Calculated properties

Formula	Symmetry	System	Theory	Remark	Result
Ni₇AuIn₄	P6̄m2, No. 187	-	r2SCAN meta-GGA	-	DOS within ~0.4 eV of E_F 0.641 states/eV per atom
Ge₂S₂TeSe	P3m1, No. 156	-	PBE+D3(BJ)	-	cell volume per atom 21.6 A^3/atom
Sr2HfTiO6	C2/m	-	DFT (PBEsol)	-	average distance from the Ti site to its 6 nearest neighbors 1.961 angstrom
palladium selenite (PdSeO₃)	-	2D form, biaxial in-plane strain ε = +1.5%	DFT-LDA	doubtful: it includes the strain energy of another functional's geometry	strain energy 2.605 meV per atom